RhIrIn6 in Cmmm
functional: r2SCAN
formation energy: -0.33 eV per atom